DFT results

compound & system & functional & remark & result \\
\hline
the second intermediate in the aqueous cleavage of the Si-Ge bond of Si(GeH3)(OH)2-GeH3 (a cluster model of SiGe) by F⁻ with NH4⁺ & 3 further explicit waters, etchant at 1 mol/L, its parts already together, associative path; at this point: with the bond broken and a new group on the center & B3LYP-D4/C-PCM & - & Si–Ge distance to the leaving group 4.776 angstrom; length of the new Si-F bond 1.629 angstrom; ∠(new bond, bond to LG) 49 ° \\
the first transition state in the aqueous oxidation of the Si-Ge bond of Si(OSiH3)2(GeH3)-GeH3 (a cluster model of SiGe under its native oxide) by peracetic acid & 3 further explicit waters, etchant at 1 mol/L, multistep oxidation; at this point: Si-O forms and H transfer & B3LYP-D4/C-PCM & - & Si–Ge distance to the leaving group 2.396 angstrom; magnitude of the imaginary vibrational frequency 183 cm-1; d(Si–O) of the forming bond 2.214 angstrom; attack angle relative to the bond to the leaving group 81 ° \\
intermediate in the aqueous oxidation of the Si-Ge bond of SiHF2-GeH3 (a cluster model of SiGe) by peracetic acid & 3 further explicit waters, etchant at 1 mol/L, multistep oxidation; at this point: adduct & B3LYP-D4/C-PCM & - & Si–Ge distance to the leaving group 2.414 angstrom; length of the new Si-O bond 1.816 angstrom; ∠(new bond, bond to LG) 84 ° \\
the intermediate in the aqueous cleavage of the Si-Ge bond of Si(GeH3)2F-GeH3 (a cluster model of SiGe) by HF & 3 further explicit waters, etchant at 1 mol/L, associative path; at this point: adduct & B3LYP-D4/C-PCM & - & Si–Ge distance to the leaving group 2.397 angstrom \\
first intermediate in the aqueous cleavage of the Si-Ge bond of Si(GeH3)F2-GeH3 (a cluster model of SiGe) by water & 3 further explicit waters, in pure water, associative path; at this point: adduct & B3LYP-D4/C-PCM & - & Si–Ge distance to the leaving group 2.401 angstrom; length of the new Si-O bond 1.715 angstrom; ∠(new bond, bond to LG) 119 ° \\
gaseous Si(GeH3)(OMe)3 & - & PBE0-D3(BJ) & - & Si-Ge bond length (central atom to ligand) 2.366 angstrom; shortest Si-O bond length (center to ligand) 1.628 angstrom; longest center-to-ligand Si-O distance 1.640 angstrom; partial charge on the central Si from IAO population analysis 1.47 e; QTAIM atomic charge q(Si) at the central atom 2.64 e \\
the third intermediate in the aqueous cleavage of the Si-Ge bond of SiH(GeH3)F-GeH3 (a cluster model of SiGe) by F⁻ & 3 further explicit waters, etchant at 1 mol/L, associative path; at this point: with the bond broken and a new group on the center & B3LYP-D4/C-PCM & - & Si–Ge distance to the leaving group 5.669 angstrom; length of the new Si-O bond 1.993 angstrom; ∠(new bond, bond to LG) 43 ° \\
second transition state in the aqueous oxidation of the Si-Ge bond of Si(GeH3)(OH)2-GeH3 (a cluster model of SiGe) by H2O2 with F⁻ & 3 further explicit waters, etchant at 1 mol/L, its parts already together, multistep oxidation; at this point: Si-Ge breaks & B3LYP-D4/C-PCM & the vibrations don't confirm a saddle & Si–Ge distance to the leaving group 3.298 angstrom \\